Q: What does rev-vdW-DF2 on r2SCAN+rVV10 geometries give for the reaction Si-H + H2S → Si-SH + H2 of one molecule with one Si-H bond in hydrogenated amorphous silicon (a-Si:H) containing 10% hydrogen (H12Si108 supercell) (at a single 1.49 Å bond chosen to give a low transition state, with the attacked Si bonded to 1 H and 3 Si and the departing H bonded to 1 Si) (remark: not checked against measurements; a learned potential made the glass; some cells of the glass have a lower form)?
A: The relative energy ΔE of the reactant complex (free gas + empty glass = 0) is -0.53 eV.

Q: What does rev-vdW-DF2 give for an ordered monolayer of the alcohol C10H5F17O (R-OH → RO* + H*, R = 1H,1H,2H,2H-perfluorodecyl, H* on a surface anion) on bare rutile SnO2(110) (2.33 molecules per nm², 1 per cell) (remark: not checked against measurements; sensitive to the slab's thickness)?
A: The SAM formation energy per molecule vs the unfunctionalized surface and gas-phase precursor (negative if exothermic) is -2.40 eV and the area-normalized reaction energy with respect to the uncoated substrate and the vapor (negative values favorable) is -5.6 eV/nm².

Task: estimate the r²SCAN result for Te dopant on the P sublattice at the Ga-core Lomer dislocation (pure edge) in gallium phosphide (#216) (Burgers vector 1/2⟨110⟩, line along ⟨110⟩, glide plane (001), core structure: 5/7 ring, one defect per 15.4 Å of line) (remark: the crystal between the cell's cores is strongly sheared).
Answer: nearest-neighbor distance of Te at the dislocation core, charge state +1 2.72 Å, Loewdin partial charge of the tellurium atom at the dislocation core, for overall defect charge +1 0.18 e, distance from the dislocation core center to the most stable site, q = +1 2.3 Å and excess Voronoi volume of its most stable site in the clean dislocation core, for charge state +1 24.3 %

Task: estimate the DD-RSH-CAM result for a Hf_Al center in Al8 As7 Sb1 (#216) (ordered alloy, 16e site, CN = 4 (As), mean bond 2.48 Å).
Answer: shortest Hf–As bond length, q = +1 2.60 Å, off-center distance of the Hf dopant, charge state +1 0.05 Å, shortest Hf–As bond length, q = 0 2.61 Å and off-center distance of the Hf dopant, charge state 0 0.04 Å

Q: What does dielectric-dependent r2SCAN hybrid on r2SCAN geometries give for substitutional Be on the Ga site at the As-core undissociated 60° dislocation in gallium arsenide (#216) (Burgers vector 1/2⟨110⟩, line along ⟨110⟩, glide plane (111), core structure: glide set, with a 5/7 ring and a single period, one defect per 16.0 Å of line) (remark: the same calculation in r2SCAN missed its lab check in Si; includes the potential of a charged line, which depends on the cell)?
A: The binding energy to the dislocation in charge state -1 (positive = attractive) is 0.06 eV.

Task: estimate the HSE06 result for a F_O-F_O pair in α-quartz germania (charge +1, spin 1/2, about C1 symmetry, nucleus: F with 1 Ge at 1.79 Å, part of the defect, 2.18 Å from the atom with the most spin) (remark: this charge is never the stable one; in a test radical the isotropic part was over 25% off the all-electron value).
Answer: isotropic part of the fluorine-19 hyperfine coupling 755 MHz and axial component b of the fluorine-19 hyperfine interaction (A∥ = a_iso + 2b) 152 MHz

Task: estimate the r²SCAN result for indium (#139) (bct, (011)[1-11] shear, other stress components relaxed) (remark: in r2SCAN the structure is unstable, or nearly so, even before it's strained).
Answer: smallest indium–indium separation at maximum stress between atoms that were neighbours at zero strain 3.18 Å and longest In–In bond length at peak stress (bonds as defined in the unstrained crystal) 3.55 Å

Task: estimate the harmonic transition-state theory on r2SCAN+rVV10//rev-vdW-DF2 result for N2H4* + Cl* → NH2NH* + HCl* on Ir(111) (7.8 Cl/nm² precoverage) (periodic surface cell of 1.03 square nanometres) (remark: the same calculation in rev-vdW-DF2 missed its lab check on clean surfaces' barriers; the layer rearranges into a higher form than its reference, and a lower one may exist; the barrier may be too high, as the path starts above the reactants' lowest state; the search may have missed a lower arrangement of the layer).
Answer: lg(k_f/s⁻¹) at 200 °C, site-normalised, unit coverages 1.8, lg(k_f/s⁻¹) at 300 °C, site-normalised, unit coverages 3.9 and lg(k_f/s⁻¹) at 400 °C, site-normalised, unit coverages 5.4

Q: What does DD-PBE0 give for C substituting for Si at the Σ5 (210)[001] symmetric tilt grain boundary in diamond-cubic Si (charge 0, one solute atom per 0.99 nm²) (remark: not checked against measurements)?
A: The min E_seg vs. substitutional solute in bulk Si (E_seg < 0: segregation favored) is -0.42 eV.

Q: What does r2SCAN+rVV10 give for a neutral Bi atom on Si's site in Si(001)-(2×1)-Br surface (2.36 nm² simulation cell)?
A: The mean distance from bismuth in the sixth atomic layer to its bonded host neighbours is 2.63 Å, the ⟨d(Bi–host)⟩, layer 9 is 2.62 Å and the ⟨d(Bi–host)⟩, top layer, site's Br removed is 2.72 Å.

Task: estimate the optB88-vdW//rev-vdW-DF2 result for the reaction Rh(acac)(cod)* → Rh(cyclo[CH2CH2CHCHCH2CHCHCH])(acac)* + H* on Rh(211) precovered with 7.9 O per nm² (1.78 nm² cell, acac: acetylacetonate, cod: 1,5-cyclooctadiene) (remark: the same calculation in rev-vdW-DF2 missed its lab check on clean surfaces' barriers; the barrier may be too high, as the path starts above the reactants' lowest state; the surface itself rearranges; the clean surface was searched harder than the layer; it binds differently on the clean surface).
Answer: ΔE_TS relative to the clean surface (gas-phase reference for both) 2.12 eV

Q: What does RPBE//r2SCAN+rVV10 give for the reaction Hf(N2H4)* + 4 F* → Hf vacancy + HfF4(N2H4)(g) at a top Hf atom (originally bonded to 6 F; already out on the surface, 6.3 Å from its lattice site) on surface-fluorinated monoclinic HfO2(-111) (F coverage: 18.3 atoms/nm²) (1.31 nm² cell of a rebuilt version of the surface) (remark: not checked against measurements; the surface has many rebuilt forms, and lower ones may exist; the surface is metastable, as it has a lower form)?
A: The energy change on desorption of the etch product is 0.08 eV.